Relaxed structures from a DFT study of the reaction Ge-H* + SiH(NMe2)3 → Ge-SiH(NMe2)2* + HNMe2 (ligand exchange on a hydrogen-ended surface) on Ge(100)-(2×1), with one H on each dimer atom

They can include metastable forms and reference structures, such as a clean host or a free molecule. Learned potentials proposed many of the starting structures, and made any amorphous part.

A slab (C6Ge56H43N3Si), relaxed in r2SCAN+rVV10 with the first 32 atoms held:
109
Lattice="11.3135 0 0 0 11.3135 0 0 0 30" pbc="T T F"
H 3.677 0.849 6.007
H 9.331 0.846 6
H 4.808 1.98 6.007
H 10.467 1.982 6
H 0.846 3.674 6
H 6.505 3.677 6.007
H 1.982 4.811 6
H 7.637 4.808 6.007
H 3.674 6.503 6
H 9.334 6.505 6.007
H 4.811 7.639 6
H 10.465 7.637 6.007
H 0.849 9.334 6.007
H 6.503 9.331 6
H 1.98 10.465 6.007
H 7.639 10.467 6
Ge 2.828 0 6.937
Ge 8.485 0 6.937
Ge 0 2.828 6.937
Ge 5.657 2.828 6.937
Ge 2.828 5.657 6.937
Ge 8.485 5.657 6.937
Ge 0 8.485 6.937
Ge 5.657 8.485 6.937
Ge 1.414 1.414 8.352
Ge 7.071 1.414 8.352
Ge 4.243 4.243 8.352
Ge 9.899 4.243 8.352
Ge 1.414 7.071 8.352
Ge 7.071 7.071 8.352
Ge 4.243 9.899 8.352
Ge 9.899 9.899 8.352
Ge 11.29 0.022 9.758
Ge 2.807 2.849 9.758
Ge 8.506 2.806 9.758
Ge 0.02 5.636 9.758
Ge 5.635 5.679 9.758
Ge 2.85 8.464 9.757
Ge 8.462 8.508 9.758
Ge 5.681 11.29 9.758
Ge 4.245 1.412 11.082
Ge 7.07 4.242 11.083
Ge 9.897 7.073 11.085
Ge 1.413 9.899 11.081
Ge 9.896 1.412 11.254
Ge 1.412 4.241 11.251
Ge 4.244 7.074 11.252
Ge 7.073 9.9 11.257
Ge 5.66 2.824 12.444
Ge 8.481 5.659 12.446
Ge 11.312 8.488 12.445
Ge 2.831 11.31 12.442
Ge 8.485 0.001 12.723
Ge 11.31 2.826 12.71
Ge 2.828 5.657 12.705
Ge 5.658 8.487 12.716
Ge 1.497 1.331 13.993
Ge 6.983 1.495 14.014
Ge 4.321 4.16 13.99
Ge 9.815 4.325 13.999
Ge 7.152 6.991 14.007
Ge 1.333 7.151 13.994
Ge 9.985 9.816 14.013
Ge 4.163 9.983 14.004
Ge 5.111 0.536 15.264
Ge 3.353 2.302 15.25
Ge 7.949 3.368 15.261
Ge 6.177 5.126 15.254
Ge 10.786 6.184 15.256
Ge 9.022 7.945 15.261
Ge 2.303 9.008 15.254
Ge 0.548 10.781 15.261
H 5.467 0.165 16.711
H 2.975 2.679 16.695
H 8.331 3.017 16.71
H 5.776 5.486 16.695
H 11.168 5.806 16.699
H 8.64 8.311 16.701
H 2.665 8.612 16.696
H 8.916 11.128 16.654
H 0.204 11.171 16.708
H 6.232 8.919 17.343
H 7.512 0.599 17.397
C 8.46 0.107 17.614
H 9.127 0.847 18.077
H 10.142 9.383 18.128
H 7.081 6.777 18.194
H 4.006 9.535 18.421
H 3.684 11.275 18.393
N 8.258 10.288 18.491
Si 6.727 9.515 18.621
C 9.497 9.705 18.959
C 4.181 10.47 18.955
H 5.545 1.511 19.13
N 5.6 10.718 19.086
C 7.174 6.863 19.278
H 8.211 6.609 19.548
H 9.295 8.836 19.585
H 10.069 10.432 19.551
C 5.908 0.661 19.728
H 6.52 6.107 19.732
N 6.799 8.192 19.707
H 6.985 0.767 19.857
H 3.689 10.396 19.935
H 5.435 0.733 20.717
C 6.857 8.383 21.139
H 6.517 9.388 21.396
H 7.873 8.253 21.541
H 6.207 7.664 21.654

A slab (C6Ge56H43N3Si), relaxed in r2SCAN+rVV10 with the first 32 atoms held:
109
Lattice="11.3135 0 0 0 11.3135 0 0 0 30" pbc="T T F"
H 3.677 0.849 6.007
H 9.331 0.846 6
H 4.808 1.98 6.007
H 10.467 1.982 6
H 0.846 3.674 6
H 6.505 3.677 6.007
H 1.982 4.811 6
H 7.637 4.808 6.007
H 3.674 6.503 6
H 9.334 6.505 6.007
H 4.811 7.639 6
H 10.465 7.637 6.007
H 0.849 9.334 6.007
H 6.503 9.331 6
H 1.98 10.465 6.007
H 7.639 10.467 6
Ge 2.828 0 6.937
Ge 8.485 0 6.937
Ge 0 2.828 6.937
Ge 5.657 2.828 6.937
Ge 2.828 5.657 6.937
Ge 8.485 5.657 6.937
Ge 0 8.485 6.937
Ge 5.657 8.485 6.937
Ge 1.414 1.414 8.352
Ge 7.071 1.414 8.352
Ge 4.243 4.243 8.352
Ge 9.899 4.243 8.352
Ge 1.414 7.071 8.352
Ge 7.071 7.071 8.352
Ge 4.243 9.899 8.352
Ge 9.899 9.899 8.352
Ge 11.29 0.022 9.758
Ge 8.507 2.803 9.756
Ge 2.807 2.851 9.758
Ge 0.022 5.637 9.757
Ge 5.634 5.678 9.758
Ge 2.848 8.463 9.757
Ge 8.463 8.509 9.759
Ge 5.681 11.292 9.757
Ge 4.248 1.416 11.082
Ge 7.07 4.237 11.08
Ge 9.901 7.074 11.084
Ge 1.411 9.898 11.084
Ge 9.896 1.412 11.256
Ge 1.413 4.245 11.252
Ge 4.24 7.072 11.251
Ge 7.074 9.904 11.256
Ge 2.832 0 12.435
Ge 8.486 5.651 12.434
Ge 5.659 2.827 12.452
Ge 11.309 8.49 12.453
Ge 8.486 0.001 12.728
Ge 11.311 2.829 12.708
Ge 2.825 5.66 12.713
Ge 5.656 8.488 12.704
Ge 1.497 1.331 13.985
Ge 6.989 1.5 14.021
Ge 4.322 4.164 14.002
Ge 9.816 4.326 13.998
Ge 7.154 6.989 13.979
Ge 1.329 7.155 14.006
Ge 9.981 9.816 14.024
Ge 4.159 9.981 13.995
Ge 5.112 0.532 15.261
Ge 3.35 2.299 15.254
Ge 7.95 3.379 15.265
Ge 6.185 5.141 15.252
Ge 10.779 6.187 15.261
Ge 9.004 7.939 15.257
Ge 2.3 9.018 15.261
Ge 0.545 10.791 15.259
H 8.837 0.37 16.524
H 5.457 0.147 16.711
H 2.966 2.67 16.698
H 8.328 3.036 16.717
H 5.814 5.529 16.695
H 11.158 5.797 16.7
H 8.588 8.281 16.694
H 2.69 8.64 16.701
H 0.204 11.2 16.698
H 7.944 10.344 17.27
C 8.446 11.289 17.478
H 7.692 0.691 17.834
H 10.934 8.904 17.778
H 10.524 1.579 17.943
N 9.495 11.113 18.457
H 8.226 6.636 18.568
C 10.12 1.054 18.822
H 9.97 6.851 18.785
H 1.646 9.609 18.877
Si 10.154 9.576 18.861
H 6.73 8.624 19.004
C 8.993 7.116 19.194
N 8.826 8.554 19.212
H 9.394 1.727 19.297
H 10.938 0.884 19.521
C 7.525 8.974 19.679
H 7.474 10.061 19.734
C 1.395 9.905 19.897
H 1.721 10.947 20.037
N 11.292 9.735 20.132
H 8.918 6.685 20.201
H 1.981 9.283 20.585
H 7.307 8.569 20.677
C 10.877 10.064 21.477
H 9.81 9.868 21.6
H 11.06 11.12 21.727
H 0.105 9.454 22.212

A slab (C6Ge56H43N3Si), relaxed in r2SCAN+rVV10 with the first 32 atoms held:
109
Lattice="11.3135 0 0 0 11.3135 0 0 0 30" pbc="T T F"
H 3.677 0.849 6.007
H 9.331 0.846 6
H 4.808 1.98 6.007
H 10.467 1.982 6
H 0.846 3.674 6
H 6.505 3.677 6.007
H 1.982 4.811 6
H 7.637 4.808 6.007
H 3.674 6.503 6
H 9.334 6.505 6.007
H 4.811 7.639 6
H 10.465 7.637 6.007
H 0.849 9.334 6.007
H 6.503 9.331 6
H 1.98 10.465 6.007
H 7.639 10.467 6
Ge 2.828 0 6.937
Ge 8.485 0 6.937
Ge 0 2.828 6.937
Ge 5.657 2.828 6.937
Ge 2.828 5.657 6.937
Ge 8.485 5.657 6.937
Ge 0 8.485 6.937
Ge 5.657 8.485 6.937
Ge 1.414 1.414 8.352
Ge 7.071 1.414 8.352
Ge 4.243 4.243 8.352
Ge 9.899 4.243 8.352
Ge 1.414 7.071 8.352
Ge 7.071 7.071 8.352
Ge 4.243 9.899 8.352
Ge 9.899 9.899 8.352
Ge 11.291 0.022 9.757
Ge 2.806 2.85 9.758
Ge 8.507 2.805 9.756
Ge 0.021 5.635 9.757
Ge 5.635 5.68 9.757
Ge 2.852 8.464 9.757
Ge 8.463 8.507 9.759
Ge 5.679 11.291 9.758
Ge 4.242 1.412 11.084
Ge 7.072 4.242 11.08
Ge 9.9 7.07 11.085
Ge 1.415 9.9 11.081
Ge 9.895 1.41 11.253
Ge 1.413 4.243 11.252
Ge 4.248 7.076 11.252
Ge 7.071 9.9 11.257
Ge 5.658 2.829 12.44
Ge 8.484 5.654 12.445
Ge 0.001 8.489 12.442
Ge 2.828 11.311 12.447
Ge 11.308 2.825 12.708
Ge 2.83 5.663 12.703
Ge 5.661 8.487 12.722
Ge 8.485 11.31 12.721
Ge 1.488 1.33 13.997
Ge 6.986 1.5 14.004
Ge 4.324 4.168 13.988
Ge 9.816 4.32 14.001
Ge 7.166 6.991 14.007
Ge 1.337 7.156 13.992
Ge 9.981 9.808 14.009
Ge 4.16 9.984 14.012
Ge 3.345 2.316 15.244
Ge 10.796 6.181 15.247
Ge 5.106 0.556 15.253
Ge 7.95 3.361 15.266
Ge 6.184 5.128 15.254
Ge 9.031 7.942 15.275
Ge 2.296 9.014 15.265
Ge 0.529 10.781 15.264
H 5.449 0.223 16.712
H 2.976 2.694 16.689
H 8.323 2.976 16.71
H 5.789 5.506 16.692
H 11.201 5.793 16.68
H 8.658 8.283 16.727
H 2.669 8.629 16.709
H 6.16 8.886 16.719
H 0.152 11.161 16.707
H 7.925 10.58 17.074
H 8.455 5.608 17.709
C 6.045 8.813 17.812
H 5.757 7.786 18.048
H 5.213 9.477 18.093
C 7.783 10.468 18.161
H 9.695 6.553 18.547
N 7.279 9.153 18.48
H 7.101 11.27 18.48
H 8.749 10.629 18.644
C 8.847 5.883 18.701
H 6.244 5.255 18.963
H 9.221 4.964 19.171
N 7.845 6.518 19.526
Si 7.878 8.209 19.786
C 6.741 5.646 19.863
H 9.313 8.602 19.887
H 7.087 4.781 20.445
H 5.961 10.179 20.429
H 6.001 6.186 20.454
N 6.945 8.5 21.196
C 6.139 9.686 21.385
H 5.165 9.43 21.821
H 6.619 10.41 22.059
H 7.82 6.912 22.246
C 7.206 7.793 22.434
H 6.27 7.461 22.902
H 7.731 8.425 23.164

A slab (C6Ge56H43N3Si), relaxed in r2SCAN+rVV10 with the first 32 atoms held:
109
Lattice="11.3135 0 0 0 11.3135 0 0 0 30" pbc="T T F"
H 3.677 0.848 6.007
H 9.331 0.846 6
H 4.808 1.98 6.007
H 10.467 1.982 6
H 0.846 3.674 6
H 6.505 3.677 6.007
H 1.982 4.811 6
H 7.637 4.808 6.007
H 3.674 6.503 6
H 9.334 6.505 6.007
H 4.811 7.639 6
H 10.465 7.637 6.007
H 0.848 9.334 6.007
H 6.503 9.331 6
H 1.98 10.465 6.007
H 7.639 10.467 6
Ge 2.828 0 6.937
Ge 8.485 0 6.937
Ge 0 2.828 6.937
Ge 5.657 2.828 6.937
Ge 2.828 5.657 6.937
Ge 8.485 5.657 6.937
Ge 0 8.485 6.937
Ge 5.657 8.485 6.937
Ge 1.414 1.414 8.352
Ge 7.071 1.414 8.352
Ge 4.243 4.243 8.352
Ge 9.899 4.243 8.352
Ge 1.414 7.071 8.352
Ge 7.071 7.071 8.352
Ge 4.243 9.899 8.352
Ge 9.899 9.899 8.352
Ge 11.29 0.022 9.758
Ge 2.807 2.849 9.758
Ge 8.507 2.806 9.758
Ge 0.021 5.636 9.758
Ge 5.635 5.679 9.758
Ge 2.851 8.463 9.757
Ge 8.462 8.508 9.759
Ge 5.681 11.29 9.758
Ge 4.245 1.412 11.082
Ge 7.071 4.241 11.083
Ge 9.897 7.073 11.085
Ge 1.414 9.9 11.08
Ge 9.896 1.412 11.255
Ge 1.412 4.241 11.251
Ge 4.245 7.074 11.252
Ge 7.073 9.901 11.257
Ge 5.66 2.824 12.445
Ge 8.481 5.658 12.445
Ge 0 8.489 12.444
Ge 2.831 11.31 12.441
Ge 8.485 0.001 12.724
Ge 11.31 2.827 12.709
Ge 2.828 5.657 12.704
Ge 5.658 8.488 12.715
Ge 1.497 1.331 13.991
Ge 6.983 1.495 14.016
Ge 4.323 4.162 13.99
Ge 9.815 4.325 13.998
Ge 7.154 6.993 14.005
Ge 1.334 7.152 13.993
Ge 9.987 9.818 14.012
Ge 4.163 9.983 14.004
Ge 3.353 2.304 15.249
Ge 5.11 0.537 15.266
Ge 7.949 3.37 15.261
Ge 6.178 5.13 15.253
Ge 10.788 6.184 15.254
Ge 9.024 7.945 15.258
Ge 2.303 9.008 15.254
Ge 0.549 10.782 15.259
H 5.461 0.163 16.715
H 2.97 2.685 16.691
H 8.33 3.02 16.711
H 5.778 5.493 16.694
H 11.166 5.808 16.698
H 8.645 8.31 16.698
H 2.666 8.611 16.695
H 0.204 11.175 16.705
H 8.906 11.174 16.673
H 7.505 0.619 17.447
H 6.256 8.904 17.374
C 8.46 0.133 17.644
H 9.126 0.873 18.109
H 10.166 9.416 18.098
H 7.122 6.762 18.211
H 3.695 11.223 18.449
H 4.048 9.488 18.452
N 8.281 10.3 18.507
Si 6.763 9.503 18.646
C 9.533 9.72 18.945
C 4.209 10.42 18.998
N 5.624 10.691 19.123
H 5.528 1.481 19.205
C 7.237 6.85 19.293
H 8.28 6.6 19.542
H 10.109 10.443 19.538
H 9.349 8.84 19.561
N 6.869 8.179 19.727
C 5.916 0.628 19.784
H 6.596 6.093 19.762
H 6.992 0.752 19.902
H 3.726 10.325 19.98
H 5.454 0.673 20.78
C 6.959 8.373 21.157
H 6.628 9.38 21.42
H 7.984 8.243 21.536
H 6.319 7.657 21.688

A slab (C4Ge56H36N2Si), relaxed in r2SCAN+rVV10 with the first 32 atoms held:
99
Lattice="11.3135 0 0 0 11.3135 0 0 0 30" pbc="T T F"
H 3.677 0.849 6.007
H 9.331 0.846 6
H 4.808 1.98 6.007
H 10.467 1.982 6
H 0.846 3.674 6
H 6.505 3.677 6.007
H 1.982 4.811 6
H 7.637 4.808 6.007
H 3.674 6.503 6
H 9.334 6.505 6.007
H 4.811 7.639 6
H 10.465 7.637 6.007
H 0.849 9.334 6.007
H 6.503 9.331 6
H 1.98 10.465 6.007
H 7.639 10.467 6
Ge 2.828 0 6.937
Ge 8.485 0 6.937
Ge 0 2.828 6.937
Ge 5.657 2.828 6.937
Ge 2.828 5.657 6.937
Ge 8.485 5.657 6.937
Ge 0 8.485 6.937
Ge 5.657 8.485 6.937
Ge 1.414 1.414 8.352
Ge 7.071 1.414 8.352
Ge 4.243 4.243 8.352
Ge 9.899 4.243 8.352
Ge 1.414 7.071 8.352
Ge 7.071 7.071 8.352
Ge 4.243 9.899 8.352
Ge 9.899 9.899 8.352
Ge 11.288 0.022 9.756
Ge 8.505 2.808 9.76
Ge 2.807 2.851 9.757
Ge 0.02 5.635 9.757
Ge 5.634 5.679 9.757
Ge 2.853 8.463 9.757
Ge 8.463 8.508 9.759
Ge 5.681 11.29 9.759
Ge 4.245 1.415 11.082
Ge 7.069 4.246 11.087
Ge 9.898 7.071 11.084
Ge 1.412 9.898 11.076
Ge 9.892 1.409 11.253
Ge 1.413 4.242 11.251
Ge 4.248 7.074 11.254
Ge 7.074 9.901 11.258
Ge 2.822 0.002 12.434
Ge 5.659 2.827 12.448
Ge 0.007 8.481 12.44
Ge 8.477 5.668 12.45
Ge 11.305 2.826 12.703
Ge 2.83 5.658 12.706
Ge 5.667 8.484 12.719
Ge 8.489 11.308 12.728
Ge 1.487 1.332 13.991
Ge 6.983 1.496 14.018
Ge 4.326 4.169 13.995
Ge 9.81 4.324 13.988
Ge 7.176 7.011 14.03
Ge 1.332 7.146 13.998
Ge 9.986 9.79 14.005
Ge 4.155 9.982 13.985
Ge 5.089 0.54 15.25
Ge 3.34 2.312 15.245
Ge 10.769 6.187 15.241
Ge 2.303 9.011 15.249
Ge 7.948 3.374 15.261
Ge 6.183 5.139 15.26
Ge 0.538 10.774 15.251
Ge 9.015 7.98 15.357
H 8.071 10.658 16.128
H 5.407 0.156 16.705
H 2.967 2.68 16.692
H 8.331 3.02 16.711
H 5.798 5.489 16.709
H 11.183 5.742 16.655
H 2.693 8.643 16.693
H 0.195 11.15 16.705
H 9.218 0.501 16.828
C 8.417 11.101 17.064
H 7.581 0.358 17.487
Si 8.722 8.394 17.72
N 8.875 10.081 17.98
H 7.436 7.75 18.123
H 0.088 8.972 18.145
H 0.626 7.283 18.218
N 9.9 7.61 18.681
C 11.287 8.031 18.687
H 10.255 5.533 18.858
H 10.061 0.03 19.175
H 8.622 6.069 19.294
C 9.678 6.337 19.333
C 9.234 10.629 19.276
H 0.33 8.186 19.714
H 8.387 11.161 19.73
H 9.545 9.835 19.953
H 9.981 6.387 20.387

A slab (C4Ge56H36N2Si), relaxed in r2SCAN+rVV10 with the first 32 atoms held:
99
Lattice="11.3135 0 0 0 11.3135 0 0 0 30" pbc="T T F"
H 3.677 0.849 6.007
H 9.331 0.846 6
H 4.808 1.98 6.007
H 10.467 1.982 6
H 0.846 3.674 6
H 6.505 3.677 6.007
H 1.982 4.811 6
H 7.637 4.808 6.007
H 3.674 6.503 6
H 9.334 6.505 6.007
H 4.811 7.639 6
H 10.465 7.637 6.007
H 0.849 9.334 6.007
H 6.503 9.331 6
H 1.98 10.465 6.007
H 7.639 10.467 6
Ge 2.828 0 6.937
Ge 8.485 0 6.937
Ge 0 2.828 6.937
Ge 5.657 2.828 6.937
Ge 2.828 5.657 6.937
Ge 8.485 5.657 6.937
Ge 0 8.485 6.937
Ge 5.657 8.485 6.937
Ge 1.414 1.414 8.352
Ge 7.071 1.414 8.352
Ge 4.243 4.243 8.352
Ge 9.899 4.243 8.352
Ge 1.414 7.071 8.352
Ge 7.071 7.071 8.352
Ge 4.243 9.899 8.352
Ge 9.899 9.899 8.352
Ge 11.289 0.024 9.758
Ge 8.506 2.808 9.757
Ge 2.807 2.85 9.758
Ge 0.021 5.634 9.756
Ge 5.634 5.678 9.759
Ge 2.851 8.463 9.756
Ge 8.463 8.508 9.758
Ge 5.681 11.29 9.757
Ge 4.245 1.413 11.08
Ge 7.071 4.242 11.086
Ge 9.897 7.068 11.081
Ge 1.412 9.899 11.078
Ge 9.896 1.418 11.256
Ge 1.413 4.242 11.251
Ge 4.242 7.072 11.254
Ge 7.072 9.9 11.255
Ge 2.827 0 12.436
Ge 5.66 2.822 12.447
Ge 8.481 5.66 12.447
Ge 0.004 8.478 12.437
Ge 8.486 0.001 12.719
Ge 11.309 2.835 12.714
Ge 2.824 5.656 12.711
Ge 5.663 8.481 12.713
Ge 1.498 1.335 13.993
Ge 6.988 1.494 14.017
Ge 4.328 4.163 13.993
Ge 9.815 4.337 14.007
Ge 7.176 7.009 14.01
Ge 1.323 7.149 14.002
Ge 9.987 9.805 13.991
Ge 4.16 9.978 13.988
Ge 2.302 9.011 15.248
Ge 0.544 10.776 15.242
Ge 5.109 0.527 15.257
Ge 3.356 2.303 15.252
Ge 7.949 3.372 15.263
Ge 6.185 5.139 15.251
Ge 10.752 6.221 15.263
Ge 8.989 8.014 15.343
H 8.789 10.857 16.327
H 5.447 0.134 16.707
H 2.977 2.675 16.697
H 8.328 3.011 16.712
H 5.785 5.476 16.698
H 11.174 5.807 16.687
H 2.676 8.642 16.696
H 0.192 11.147 16.694
H 7.65 0.487 17.293
C 8.496 11.104 17.348
Si 8.239 8.274 17.619
H 6.925 7.572 17.665
H 9.332 0.323 17.821
N 8.139 9.915 18.084
H 9.688 5.347 18.548
H 7.959 5.703 18.693
H 11.304 7.313 18.653
N 9.186 7.398 18.75
H 10.607 8.925 18.914
C 8.952 5.998 19.038
C 10.496 7.865 19.153
C 7.66 10.214 19.424
H 6.79 10.882 19.385
H 7.369 9.299 19.942
H 8.437 10.707 20.024
H 9.008 5.812 20.117
H 10.631 7.746 20.235

A slab (C4Ge56H36N2Si), relaxed in r2SCAN+rVV10 with the first 32 atoms held:
99
Lattice="11.3135 0 0 0 11.3135 0 0 0 30" pbc="T T F"
H 3.677 0.849 6.007
H 9.331 0.846 6
H 4.808 1.98 6.007
H 10.467 1.982 6
H 0.846 3.674 6
H 6.505 3.677 6.007
H 1.982 4.811 6
H 7.637 4.808 6.007
H 3.674 6.503 6
H 9.334 6.505 6.007
H 4.811 7.639 6
H 10.465 7.637 6.007
H 0.849 9.334 6.007
H 6.503 9.331 6
H 1.98 10.465 6.007
H 7.639 10.467 6
Ge 2.828 0 6.937
Ge 8.485 0 6.937
Ge 0 2.828 6.937
Ge 5.657 2.828 6.937
Ge 2.828 5.657 6.937
Ge 8.485 5.657 6.937
Ge 0 8.485 6.937
Ge 5.657 8.485 6.937
Ge 1.414 1.414 8.352
Ge 7.071 1.414 8.352
Ge 4.243 4.243 8.352
Ge 9.899 4.243 8.352
Ge 1.414 7.071 8.352
Ge 7.071 7.071 8.352
Ge 4.243 9.899 8.352
Ge 9.899 9.899 8.352
Ge 11.29 0.018 9.756
Ge 8.506 2.803 9.757
Ge 2.806 2.853 9.756
Ge 0.018 5.64 9.757
Ge 5.635 5.681 9.756
Ge 2.851 8.465 9.759
Ge 8.464 8.507 9.761
Ge 5.683 11.289 9.758
Ge 4.245 1.414 11.075
Ge 7.071 4.244 11.078
Ge 9.898 7.073 11.093
Ge 1.408 9.895 11.085
Ge 1.411 4.249 11.246
Ge 9.888 1.398 11.252
Ge 4.256 7.083 11.253
Ge 7.073 9.898 11.261
Ge 2.829 0.001 12.43
Ge 5.659 2.828 12.435
Ge 8.477 5.658 12.448
Ge 11.309 8.487 12.463
Ge 11.301 2.823 12.685
Ge 2.834 5.671 12.693
Ge 5.672 8.486 12.734
Ge 8.481 11.3 12.739
Ge 1.486 1.342 13.965
Ge 6.979 1.501 14.011
Ge 4.328 4.18 13.971
Ge 9.812 4.306 13.98
Ge 7.187 7 14.036
Ge 1.348 7.154 14.001
Ge 9.975 9.795 14.048
Ge 4.162 9.998 14
Ge 5.074 0.585 15.244
Ge 3.323 2.343 15.217
Ge 10.804 6.148 15.228
Ge 7.95 3.364 15.262
Ge 6.181 5.127 15.255
Ge 2.304 9.032 15.257
Ge 0.539 10.808 15.25
Ge 9.052 7.923 15.36
H 5.714 9.124 16.633
H 5.372 0.275 16.715
H 2.944 2.713 16.663
H 8.332 2.988 16.706
H 5.762 5.461 16.697
H 11.191 5.731 16.66
H 2.69 8.666 16.704
H 0.186 11.218 16.692
H 7.659 10.935 16.984
H 11.259 8.534 17.139
Si 8.477 7.964 17.688
C 5.912 8.887 17.691
H 5.669 7.834 17.849
H 7.797 6.66 17.936
C 7.679 10.537 18.012
N 7.286 9.141 18.082
C 11.216 8.442 18.225
H 5.226 9.492 18.293
H 8.693 10.653 18.4
H 0.594 7.641 18.519
H 7.005 11.153 18.616
N 9.868 8.164 18.655
H 0.275 9.383 18.652
C 9.744 8.02 20.096
H 8.716 7.782 20.37
H 10.395 7.219 20.468
H 10.021 8.949 20.612

A slab (C4Ge56H36N2Si), relaxed in r2SCAN+rVV10 with the first 32 atoms held:
99
Lattice="11.3135 0 0 0 11.3135 0 0 0 30" pbc="T T F"
H 3.677 0.848 6.007
H 9.331 0.846 6
H 4.808 1.98 6.007
H 10.467 1.982 6
H 0.846 3.674 6
H 6.505 3.677 6.007
H 1.982 4.811 6
H 7.637 4.808 6.007
H 3.674 6.503 6
H 9.334 6.505 6.007
H 4.811 7.639 6
H 10.465 7.637 6.007
H 0.848 9.334 6.007
H 6.503 9.331 6
H 1.98 10.465 6.007
H 7.639 10.467 6
Ge 2.828 0 6.937
Ge 8.485 0 6.937
Ge 0 2.828 6.937
Ge 5.657 2.828 6.937
Ge 2.828 5.657 6.937
Ge 8.485 5.657 6.937
Ge 0 8.485 6.937
Ge 5.657 8.485 6.937
Ge 1.414 1.414 8.352
Ge 7.071 1.414 8.352
Ge 4.243 4.243 8.352
Ge 9.899 4.243 8.352
Ge 1.414 7.071 8.352
Ge 7.071 7.071 8.352
Ge 4.243 9.899 8.352
Ge 9.899 9.899 8.352
Ge 11.29 0.022 9.758
Ge 8.506 2.806 9.757
Ge 2.806 2.85 9.757
Ge 0.021 5.636 9.758
Ge 5.634 5.68 9.758
Ge 2.851 8.464 9.757
Ge 8.463 8.507 9.759
Ge 5.681 11.289 9.758
Ge 4.244 1.413 11.08
Ge 7.072 4.244 11.081
Ge 9.899 7.072 11.086
Ge 1.413 9.899 11.081
Ge 9.895 1.412 11.254
Ge 1.413 4.243 11.251
Ge 4.245 7.076 11.255
Ge 7.072 9.899 11.257
Ge 2.828 0 12.44
Ge 5.657 2.829 12.44
Ge 8.483 5.658 12.446
Ge 0 8.488 12.446
Ge 11.309 2.829 12.707
Ge 2.828 5.661 12.707
Ge 5.664 8.483 12.722
Ge 8.488 11.307 12.722
Ge 1.488 1.329 13.99
Ge 6.986 1.498 14.002
Ge 4.327 4.169 13.991
Ge 9.819 4.328 13.999
Ge 7.17 6.993 14.015
Ge 1.33 7.152 13.999
Ge 9.978 9.8 14.015
Ge 4.16 9.984 14.002
Ge 5.102 0.555 15.249
Ge 3.341 2.315 15.24
Ge 7.954 3.363 15.254
Ge 6.19 5.124 15.257
Ge 10.771 6.201 15.253
Ge 8.998 7.973 15.329
Ge 2.295 9.017 15.255
Ge 0.534 10.78 15.258
H 6.161 8.875 16.336
H 8.092 10.805 16.324
H 5.452 0.204 16.705
H 2.97 2.686 16.688
H 8.327 2.997 16.703
H 5.804 5.449 16.709
H 11.17 5.802 16.688
H 2.662 8.645 16.704
H 0.208 11.167 16.709
H 9.3 0.558 17.056
H 5.102 7.668 17.078
C 5.851 8.441 17.291
C 8.529 11.122 17.275
Si 8.597 8.378 17.647
H 7.736 0.306 17.853
H 5.355 9.233 17.869
N 6.987 7.879 17.989
N 9.094 9.991 17.98
H 9.461 7.519 18.493
H 5.901 6.418 19.035
H 10.541 11.091 19.032
C 6.615 7.226 19.231
C 9.736 10.371 19.224
H 7.493 6.794 19.711
H 10.171 9.497 19.71
H 6.143 7.924 19.937
H 9.031 10.841 19.924

A slab (C4Ge56H36N2Si), relaxed in r2SCAN+rVV10 with the first 32 atoms held:
99
Lattice="11.3135 0 0 0 11.3135 0 0 0 30" pbc="T T F"
H 3.677 0.849 6.007
H 9.331 0.846 6
H 4.808 1.98 6.007
H 10.467 1.982 6
H 0.846 3.674 6
H 6.505 3.677 6.007
H 1.982 4.811 6
H 7.637 4.808 6.007
H 3.674 6.503 6
H 9.334 6.505 6.007
H 4.811 7.639 6
H 10.465 7.637 6.007
H 0.849 9.334 6.007
H 6.503 9.331 6
H 1.98 10.465 6.007
H 7.639 10.467 6
Ge 2.828 0 6.937
Ge 8.485 0 6.937
Ge 0 2.828 6.937
Ge 5.657 2.828 6.937
Ge 2.828 5.657 6.937
Ge 8.485 5.657 6.937
Ge 0 8.485 6.937
Ge 5.657 8.485 6.937
Ge 1.414 1.414 8.352
Ge 7.071 1.414 8.352
Ge 4.243 4.243 8.352
Ge 9.899 4.243 8.352
Ge 1.414 7.071 8.352
Ge 7.071 7.071 8.352
Ge 4.243 9.899 8.352
Ge 9.899 9.899 8.352
Ge 11.29 0.023 9.758
Ge 8.506 2.806 9.757
Ge 2.807 2.85 9.757
Ge 0.021 5.636 9.757
Ge 5.634 5.68 9.758
Ge 2.851 8.464 9.757
Ge 8.463 8.507 9.759
Ge 5.681 11.29 9.758
Ge 4.245 1.413 11.08
Ge 7.072 4.244 11.082
Ge 9.899 7.071 11.086
Ge 1.413 9.898 11.081
Ge 9.895 1.412 11.254
Ge 1.413 4.243 11.25
Ge 4.246 7.075 11.254
Ge 7.073 9.899 11.257
Ge 2.828 0 12.438
Ge 5.657 2.829 12.44
Ge 8.483 5.657 12.446
Ge -0.001 8.487 12.446
Ge 11.309 2.829 12.706
Ge 2.828 5.661 12.705
Ge 5.664 8.483 12.72
Ge 8.488 11.307 12.722
Ge 1.488 1.329 13.988
Ge 6.986 1.499 14.003
Ge 4.326 4.169 13.99
Ge 9.819 4.327 13.999
Ge 7.172 6.995 14.014
Ge 1.33 7.151 13.998
Ge 9.977 9.799 14.015
Ge 4.16 9.985 14
Ge 5.1 0.556 15.249
Ge 3.339 2.316 15.241
Ge 7.953 3.365 15.256
Ge 6.189 5.125 15.254
Ge 10.771 6.199 15.253
Ge 8.998 7.972 15.331
Ge 2.298 9.015 15.254
Ge 0.537 10.778 15.254
H 6.154 8.875 16.346
H 8.02 10.793 16.331
H 5.446 0.204 16.706
H 2.966 2.683 16.689
H 8.322 3.007 16.708
H 5.803 5.452 16.706
H 11.171 5.8 16.687
H 2.666 8.646 16.703
H 0.214 11.169 16.706
H 9.284 0.543 16.97
H 5.105 7.66 17.09
C 8.508 11.132 17.25
C 5.85 8.436 17.302
Si 8.598 8.39 17.649
H 7.755 0.352 17.846
H 5.353 9.225 17.885
N 6.994 7.877 17.992
N 9.077 10.01 17.965
H 9.472 7.549 18.504
H 10.572 11.12 18.936
H 5.935 6.361 18.988
C 6.632 7.179 19.21
C 9.771 10.409 19.175
H 7.517 6.751 19.681
H 10.22 9.543 19.659
H 6.143 7.845 19.935
H 9.097 10.897 19.893
